DFT results

- calcite-type AlBO3: a learned potential, quasi-harmonic to first order, on a structure that the potential relaxed and DFT didn't average linear thermal expansion coefficient at 300 K (machine-learning potential) 5.1 10⁻⁶/K, mean αL (ML potential, 300–1000 K) 7.0 10⁻⁶/K, Grüneisen parameter γ at 300 K (MLIP) 1.16, thermal pressure coefficient αK_T at 300 K (MLIP) 3.36 MPa/K, axial thermal expansivity along a at T = 300 K using a machine-learned force field 3.2 10⁻⁶/K, MLIP-predicted axial thermal expansion coefficient αb at 300 K 3.2 10⁻⁶/K
- Ba3In2O6 (space group I4/mmm): a learned potential, quasi-harmonic to first order, on a structure that the potential relaxed and DFT didn't average linear thermal expansion coefficient at 300 K (machine-learning potential) 11.1 10⁻⁶/K, mean αL (ML potential, 300–1000 K) 12.1 10⁻⁶/K, Grüneisen parameter γ at 300 K (MLIP) 1.65, thermal pressure coefficient αK_T at 300 K (MLIP) 3.46 MPa/K, axial thermal expansivity along a at T = 300 K using a machine-learned force field 8.5 10⁻⁶/K, MLIP-predicted axial thermal expansion coefficient αb at 300 K 8.5 10⁻⁶/K
- nickel hafnium antimonide (Ni2HfSb) (space group P63/mmc): a learned potential, quasi-harmonic to first order, on a structure that the potential relaxed and DFT didn't average linear thermal expansion coefficient at 300 K (machine-learning potential) 10.9 10⁻⁶/K, mean αL (ML potential, 300–1000 K) 11.3 10⁻⁶/K, Grüneisen parameter γ at 300 K (MLIP) 2.06, thermal pressure coefficient αK_T at 300 K (MLIP) 5.22 MPa/K, axial thermal expansivity along a at T = 300 K using a machine-learned force field 9.2 10⁻⁶/K, MLIP-predicted axial thermal expansion coefficient αb at 300 K 9.2 10⁻⁶/K